DFT results

formula	symmetry	system	theory	remark	result
NbW4S5Se5	Cm, monoclinic	-	rev-vdW-DF2	-	density of states within about 0.4 eV of the Fermi energy 0.260 states/eV per atom
Sb2AsS2	C2/m	Pd substituting for S (3-fold site), 1 in 12	PET-MAD-S 1.6 (machine-learned potential)	doubtful: it includes the strain energy of another functional's geometry	energy of substitution 1.10 eV
K2S2O5	P21/m, monoclinic	oxygen-site nitrogen (site 1 of 3), 1/20 substitution	HSE06	-	energy of substitution 4.50 eV
orthorhombic CaTiO3	Pnma, orthorhombic	oxygen-site phosphorus (5-fold site), 1/24 substitution	r²SCAN+rVV10	-	total magnetization of the cell 1 μB; largest on-site spin moment 0.425 μB
HfNb2Si2	P4/mbm	(100) surface, 3.4 Å film	PBEsol+DMFT	-	maximum dynamically screened moment of a d shell in the paramagnetic state 0.211 μB; max. d-shell μ_inst 1.774 μB; effective mass enhancement 1.083
U2Co2Sn	P4/mbm	-	SevenNet-0 (machine-learned potential)	-	volume 18.3 Å³/atom
Mo2V2S7Se	P1, triclinic	molybdenum-site tantalum (next to 5 S and 1 Se), 1/4 substitution	r2SCAN	-	density of states within about 0.4 eV of the Fermi energy 0.392 states/eV per atom; spin polarization around the Fermi energy -23.43 %; total magnetization of the cell 3.578 μB; largest on-site spin moment 0.923 μB
LaLuCr2CSi2	Cmcm	-	OFR2	doubtful: it includes the strain energy of another functional's geometry	mixing enthalpy with respect to I4/mmm La2Cr2CSi2 and I4/mmm Lu2Cr2CSi2 27.36 meV/atom
Cu2SnTe3	Cm, monoclinic	copper-site bismuth, 1/10 substitution	GAM	-	density of states within about 0.4 eV of the Fermi energy 0.304 states/eV per atom
Sb3Se4	R-3m, rhombohedral	two-dimensional (2D) nanosheet, 1-layer slab	r²SCAN+rVV10	doubtful: it includes the strain energy of another functional's geometry	E_form -0.14 eV atom⁻¹
Al6As5Sb	Pm, monoclinic	neutral antimony-on-arsenic antisite (site 5 of 5), cell size N_atoms = 24	HSE06	-	theoretical largest energy gap near the Fermi level 1.443 eV; theoretical electronic gap between occupied and empty levels 1.443 eV
pyroxene SrCoGe2O6	-	(001) slab, 5.3 Å thick film	HSE12	-	E_vac − E_CBM 2.74 eV
Sr2Au4InSn3	P-4m2	Mg substituting for In, 1 in 4	PBEsol	-	energy of substitution -0.43 eV
YbCuAs2	P4/nmm, tetragonal	-	OFR2	-	density of states within about 0.2 eV of the Fermi energy 0.258 states/eV per atom
Rb2LiCdF6	Fm-3m	-	PBEsol	-	GH 19.27 GPa; E_Hill 50.38 GPa; elastic constant C11 64.17 GPa; elastic constant C12 33.18 GPa; elastic constant C44 22.29 GPa; isotropic Poisson ratio (VRH) 0.307
YInV2O8	I-4m2	Nb substituting for V (site 2 of 2), 1 in 6	DD-r²SCANH	-	theoretical largest energy gap near the Fermi level 5.221 eV; theoretical electronic gap between occupied and empty levels 5.221 eV
HfNb11	Cmmm, orthorhombic	(010) slab, 7.0 Å thick film	PET-MAD-S 1.6 (machine-learned potential)	-	surface energy γ 2.25 J/m²
Rb2SnAs2	Ibam, orthorhombic	tin-site gallium, dopant: Ga, 10%	r2SCAN	-	lattice parameter a 7.495 Å; length of lattice vector b 14.12 Å; lattice constant c 6.918 Å; ⟨d⟩ from the doped site to its 4 NNs 2.525 Å; relative change in mean atomic volume -0.699 %
CaAg6In6	C2/m, monoclinic	-	r²SCAN+SOC	-	density of states within about 0.4 eV of the Fermi energy 0.319 states/eV per atom
RuCoNi	C2/m, monoclinic	(100) slab, 15.7 Å thick film	HISS	-	theoretical energy band gap 0.00 eV
TlCO2H	-	(001) thin film, roughly 9 Å in thickness, outermost O sites occupied by Se	PBEsol	-	ionization energy 5.60 eV
Sr3Cr2O8	R-3m	neutral O vacancy (2-fold site), 26-atom cell, from the pure elements	r²SCAN+rVV10	doubtful: it includes the strain energy of another functional's geometry	defect formation enthalpy ΔHf 4.55 eV
Ge2Si3C5	P1, triclinic	germanium-site indium (next to 1 C), 1/8 substitution	PBEsol	-	density of states within about 0.4 eV of the Fermi energy 0.115 states/eV per atom
CrAl7	Fm-3m, cubic	neutral missing aluminum atom (next to 10 Al and 2 Cr), 32-atom supercell, Al-rich conditions	rev-vdW-DF2	doubtful: it includes the strain energy of another functional's geometry	defect formation enthalpy ΔHf 0.84 eV